First-principles data

Formula, Symmetry, Case, Functional, Vacuum work function [eV]
Co4Ni3(0 1 7) slab, Immm, Co4Ni3 termination above Co4Ni3, DFT (r2SCAN), 5.0
DyIrIn(11-21) slab, P-62m, IrIn termination above Dy, DFT (r2SCAN), 4.0
Ru6ZnSi5, Immm, "(011) surface, ending in Zn over Ru", DFT (r2SCAN), 4.2
Ta4CoP(0 0 1) slab, P4/mcc, CoP termination above 4 Ta, DFT (r2SCAN), 4.2
CaBe13(1 1 0) slab, Fm-3c, half a plane of CaBe termination above Be, DFT (r2SCAN), 3.8
CrN (chromium mononitride), P63/mmc, "(10-11) surface plane, Cr termination above CrN", DFT (r2SCAN), 4.2
Mg7Sn(0 0 1) slab, I4/mmm, MgSn termination above 2 Mg, DFT (r2SCAN), 3.9
stannite Cu2HgSnSe4(1 1 0) slab, -, HgSnSe2 termination above Cu2Se2, DFT (r2SCAN), 5.2
Ag3Sn(1 0 0) slab, Fm-3m, half a plane of Ag termination above AgSn, DFT (r2SCAN), 4.4
CaV4O10, Pmm2, "(010) surface, ending in half a plane of O over VO", DFT (r2SCAN), 6.8
FeNi2Rh(1 0 0) slab, P4/mmm, NiRh termination above FeNi, DFT (r2SCAN), 4.7
ZrRhSn, P-62c, "(11-22) surface, ending in Rh over ZrRh", DFT (r2SCAN), 4.1